Computed values

Formula	Symmetry	System	Theory	Remark	Result
Sc-substituted m-phase HfO₂ (P21/c) with a Sc cation fraction of 6.25% and a compensating O-vacancy fraction of 1.56%	-	on a (111) polar-phase template at +1% epitaxial strain, in its own energetically favored orientation, one Hf₃₀Sc₂O₆₃ quasirandom configuration	DFT-LDA	not checked against measurements	shortest edge of the pseudocubic cell 4.868 Å; middle edge of the pseudocubic cell 5.018 Å; longest edge of the pseudocubic cell 5.232 Å
gas-phase reaction HfCl3(OSiMe3) → HfCl3 + OSiMe3	-	-	ωB97M(2)//PBE0-D3(BJ)	not checked against measurements	bond dissociation enthalpy at 298 K 595.4 kJ/mol
Ir	Fm-3m	randomly placed interstitial H atoms, 12.0 per 100 lattice sites	r²SCAN on PBEsol geometries	-	density of states at the Fermi level 0.79 states/(eV atom)
*Al(CH₃O)Cl → *Al(CH₃O) + *Cl on Al₃Ta(110) (Al-terminated)	-	-	optB88-vdW//rev-vdW-DF2	this method puts whole depositions too far uphill	reaction energy (each species adsorbed separately) 0.77 eV
reaction in which H₂O₂ oxidizes the Si-Si bond of the silicon model cluster SiF₃-Si(SiH₃)₃ in water	-	multistep oxidation in 1 M etchant with 3 extra explicit solvent waters	ωB97M-V/SMD//B3LYP-D4	this method missed its lab check	Gibbs energy barrier at 25 °C (largest rise from the reactants or any minimum reached first) 55.9 kJ/mol; log10 of the Eyring rate per bond in s⁻¹ (25 °C, 1 mol/L of etchant) 3.0; log10 of the second-order Eyring rate constant per bond in L mol⁻¹ s⁻¹ (25 °C, dilute limit) 3.0
dissociation of adsorbed MoO₂ into adsorbed MoO and O on O-precovered Mo(110) (10.7 O atoms per nm²)	-	supercell area of 1.12 nm²	RPBE//rev-vdW-DF2	the layer has a lower arrangement that the search missed; the barrier may be too high, as the path starts above the reactants' lowest state; the saddle has no imaginary mode on a rigid slab; the layer rearranges into a higher form than its reference, and a lower one may exist; the barrier may be too low, as DFT didn't follow the whole path; the clean surface's value is doubtful	energy of the transition state less that on the clean surface, both relative to the gas 3.27 eV
Mn substituting for Al at the Σ3 (111)[1-10] symmetric tilt grain boundary in CsCl-type RuAl	-	solute coverage 1.62 atoms/nm²	r²SCAN + Landauer transport	this method missed its lab check on pure metals' clean boundaries; the solute hardly binds there; the solute's site lies off the boundary plane; what a magnetic solute adds depends strongly on the functional; may not be converged	specific resistance of one spin channel alone (spin up) 3.62 fΩ m²; specific resistance of one spin channel alone (spin down) 2.93 fΩ m²
gaseous Mo(CO)(N2)	-	name: carbonyl(dinitrogen)molybdenum	ωB97M-V//ωB97X-D3(BJ)	a ground state's spin is unsure; spin-contaminated	change in the anion's energy on relaxing from the neutral's geometry -0.15 eV
Sn_6 cluster on Si(111):H with each top-layer Si atom bonded to one H	-	most stable configuration found, no reaction with the surface	rev-vdW-DF2	the same calculation in r2SCAN+rVV10 missed its lab check; rests on an intact structure that is metastable against reacting with the surface	energy to detach one atom as an isolated adatom 2.73 eV; energy to split into adsorbed clusters of 4 and 2 atoms 3.34 eV; energy to split into adsorbed clusters of 3 and 3 atoms 3.62 eV
reaction Ni(iPr-amd)2* → Ni(CH3CH(CH3)NC(CH3)NC(CH3)CH3)(iPr-amd)* + H* on Ni-terminated δ-Ni2Si(100) (axes b < a < c)	-	iPr-amd: N,N'-diisopropylacetamidinate	harmonic transition-state theory on r²SCAN+rVV10//rev-vdW-DF2	the same calculation in rev-vdW-DF2 missed its lab check on barriers; the barrier may be too low, as DFT didn't follow the whole path	log10 of the forward rate constant in s⁻¹ (200 °C) 4.2; log10 of the forward rate constant in s⁻¹ (300 °C) 5.7; log10 of the forward rate constant in s⁻¹ (400 °C) 6.7; log10 of the backward rate constant in s⁻¹ (300 °C, per site at unit coverages) -1.7; log10 of the reaction probability per collision from the gas (300 °C) 0.0
O(2×2)/Ru(0001) surface with hcp-site O at 1/4 ML coverage	-	surface Ru atom (bonded to 9 Ru, and to Cl of the adsorbate; 1.2 Å below the adsorbate-free surface's top heavy atom; one of 2 alike) beside reacted SOCl2 (split into OS (on Ru) and 2 × Cl (on Ru)), adsorbed at an areal density of 0.99/nm²	RPBE ΔSCF on r²SCAN+rVV10 geometries	other products may be lower	core-level Ru 3d5/2 binding energy (from the Fermi level, calibrated to one measured line) 279.65 eV; core-level Ru 3d5/2 binding-energy shift (relative to the substrate's own line) -0.35 eV
Ni2ZrSn	Fm-3m	r2SCAN structure	HSE06 + Boltzmann transport with a constant mean free path	the same calculation in r2SCAN missed its lab check	apparent carrier density from the size of the mean Hall coefficient at 295 K 1.62 ×10²² cm⁻³; Hall mobility at 295 K per nm of mean free path 2.45 cm²/(V s)
AlN	-	substitutional magnesium on the aluminum site next to substitutional oxygen on the nitrogen site, minimum-energy configuration at every charge state	DD-r²SCAN	not checked against measurements	lowest principal value of the elastic dipole (positive if it expands the crystal) (charge +1, Fermi level at the valence band top) 4.0 eV; middle principal value of the elastic dipole (positive if it expands the crystal) (charge +1, Fermi level at the valence band top) 4.2 eV; highest principal value of the elastic dipole (positive if it expands the crystal) (charge +1, Fermi level at the valence band top) 7.6 eV
AlH(CH3CH(CH3)O) adsorbed on Al-terminated Al3Ti(110)	-	-	rev-vdW-DF2	-	Al-H bond length within the adsorbate 1.60 Å
CH₂C(CH₂)N on Cu(111)	-	-	rev-vdW-DF2	-	net Bader charge on the adsorbate -0.95 e; work function change on adsorption (one adsorbate per 0.9 nm²) -0.35 eV; highest harmonic wavenumber of the adsorbate 3084 cm-1
glassy InGaZnO₄	-	Zn atom (bonded to 4 O; 3.83 Å from the defect) (the higher in shift of 2 such) at an O vacancy holding two H (charge +2; as one H on metal and a hydroxyl; the missing O was bonded to 3 In and 1 Ga; nearest metals In at 2.1 Å, In at 2.2 Å, Ga at 2.3 Å, In at 2.4 Å and Ga at 3.4 Å)	r2SCAN meta-GGA	not checked against measurements; a learned potential made the glass; without the cell's charged background, about 0.2 eV higher per unit of positive charge; with the core hole its sign may differ	initial-state Zn 1s binding-energy shift (relative to its element's mean in the defect-free film) 0.70 eV; initial-state Zn 1s binding-energy shift (relative to the same atom without the defect) -0.04 eV
gas-phase electron-impact dissociative ionization MoH₂F + e⁻ → F⁺ + MoH₂ + 2e⁻	-	-	r²SCAN-D4//ωB97X-D3(BJ)	not checked against measurements	thermochemical threshold energy at 0 K 22.77 eV
low-cristobalite SiO₂ (101) facet terminated by single silanols at 4.9/nm²	-	adsorbed product of the step O-MoOCl3* + H2S → O-MoOCl2(SH)* + HCl (earlier: MoOCl4 binds at O-H and loses Cl as HCl), adsorbed at an areal density of 0.61/nm²	r²SCAN on r²SCAN+rVV10 geometries	the product may have lower forms	shift of the vacuum level by the adsorbate (relative to the adsorbate-free surface) 0.11 eV
bare Co(0001)	-	reaction MoO2Cl2 → MoOCl2* + O* at a full inhibitor layer of (dimethylamino)trimethylsilane (bound by SiMe3(NMe2) → SiC5H14N* + ½ H2; 2.0 per nm²), 1.47 nm² cell, gas at 10 Pa	transition-state theory on rev-vdW-DF2//r²SCAN+rVV10	not checked against measurements; its electronic state is in doubt; the product can fall back, so it assumes a further step that takes 1 s; with estimated vibrations	log10 of the net rate per site in s⁻¹, ignoring competing reactions (250 °C) -7.6; log10 of the net rate per site in s⁻¹, ignoring competing reactions (400 °C) -5.9; log10 of the net rate per site in s⁻¹, ignoring competing reactions (550 °C) -4.9
electron-impact ion-pair formation from gas-phase BClI giving BCl⁺ and I⁻	-	-	PBE0-D3(BJ)//ωB97X-D3(BJ)	not checked against measurements	thermochemical threshold energy at 0 K 8.97 eV
c-BN	-	vacancy on the nitrogen sublattice, charge 0, spin 1/2, about D2d symmetry, nucleus: B with 3 N at 1.53 to 1.60 Å, with the most spin, mean of 4 alike	r²SCAN on HSE06 geometries	the sign means little, as η is near 1	quadrupole coupling eQVzz/h of ¹¹B 0.74 MHz
an extra Ca atom in organosilicate glass (SiCOH) with one methyl group to each Si	-	charge +2, Fermi level at mid-gap, mean over cells' lowest sites	HSE06 on r²SCAN geometries	not checked against measurements; the glass is a bond-switching model	solution energy (against a free Ca atom) -2.74 eV
tetragonal (P42/nmc) Hf0.5Zr0.5O2 with Mg on 3.12% of the cation sites and compensating vacancies on 1.56% of the O sites	-	clamped to the polar phase's (111) plane at -1% biaxial strain, in its own lowest orientation, one quasi-random Zr16Hf15MgO63 cell	r2SCAN meta-GGA	not checked against measurements; the tetragonal cell is distorted, and is tetragonal only on average	shortest edge of the pseudocubic cell 5.088 Å; middle edge of the pseudocubic cell 5.095 Å; longest edge of the pseudocubic cell 5.180 Å
surface reaction Ti(NH₃)I_ads → TiI_ads + NH₃_ads at the N/Ti-terminated (100) surface of TiN	-	-	harmonic transition-state theory on RPBE//rev-vdW-DF2	-	log10 of the forward rate constant in s⁻¹ (200 °C) 6.3; log10 of the forward rate constant in s⁻¹ (300 °C) 7.4; log10 of the forward rate constant in s⁻¹ (400 °C) 8.1; log10 of the backward rate constant in s⁻¹ (300 °C, per site at unit coverages) 10.9
hydrogenated a-SiCN containing 39 atom % H (Si₃₆N₂₂C₂₈H₅₄ supercell)	-	reaction Si-N + HCl → Si-Cl + H-N of one molecule with one Si-N bond, at one 1.77 Å bond picked for a low transition state, with the attacked Si bonded to 1 H, 1 N and 2 C, and the leaving N to 1 H and 2 Si at angles of 114° and 121° to the bond	rev-vdW-DF2 on r²SCAN+rVV10 geometries	barely checked against measurements; the glass is a bond-switching model; probably about 0.2 eV too low, to judge by coupled cluster on molecules; the highest of 2 saddles; a higher saddle may lie on the way	transition-state energy (relative to the free gas and the empty glass) -0.15 eV; activation barrier (from the molecule's lowest state beside the bond) 0.23 eV
gaseous LaCp	-	name: (cyclopentadienyl)lanthanum	B2GP-PLYP-D3(BJ)//ωB97X-D3(BJ)	not checked against measurements; a ground state's spin is unsure; spin-contaminated	vertical electron affinity 0.52 eV; adiabatic electron affinity 0.55 eV
Si4O5N2 on Si(001)	-	Si dangling bond (backed by three Si, a centre of the Pb family) near the interface, 0.9 Å into the Si from interface 1, total charge 0, reaction: Si• + HF → Si-F + H	LC-ωPBE	one path at one site in one model; the released atom ends up bonded, not free; an end point may not be fully relaxed; the path dips below its start; not checked against measurements	energy of the initial state relative to the neutral dangling bond alone and HF in the gas 0.70 eV
bond scission of adsorbed BHBr that gives BBr* and H* on tungsten (110)	-	-	harmonic transition-state theory on RPBE//rev-vdW-DF2	-	log10 of the forward rate constant in s⁻¹ (200 °C) 11.4; log10 of the forward rate constant in s⁻¹ (300 °C) 11.6; log10 of the forward rate constant in s⁻¹ (400 °C) 11.9; log10 of the backward rate constant in s⁻¹ (300 °C, per site at unit coverages) 9.3
the gas-phase reaction BeBr2 → BeBr + Br	-	-	PBE0-D3(BJ)	-	Be-Br distance to the leaving ligand in the reactant 1.945 Å; total Wiberg-Mayer bond order to the leaving ligand 0.58; relaxed force constant of the bond that breaks 261 N/m; Bader charge on the leaving ligand in the reactant -0.84 e; electronic dissociation energy to unrelaxed fragments 476 kJ/mol
B3-type AlN with cation-site occupancies of 16.7% B and 16.7% Y	-	0 GPa, Al₃₂B₈Y₈N₄₈ quasirandom supercell, single configuration	DFT-LDA	not checked against measurements	lattice constant a 4.380 Å
gas-phase reaction SbH2(iPr) → SbH + C3H8	-	-	transition-state theory on ωB97M(2)//PBE0-D3(BJ)	not checked against measurements; the products need a change of spin	log10 of the high-pressure rate constant in s⁻¹ (200 °C) -6.1; log10 of the high-pressure rate constant in s⁻¹ (300 °C) -2.7; log10 of the high-pressure rate constant in s⁻¹ (400 °C) -0.3
gaseous W(CO)5(PH3)	-	-	PBE0-D3(BJ)	-	shortest W-C distance (centre to ligand) 2.005 Å; longest W-C distance (centre to ligand) 2.038 Å; W-P distance (centre to ligand) 2.474 Å; intrinsic atomic orbital charge on the central W 0.11 e; Bader charge on the central W 1.43 e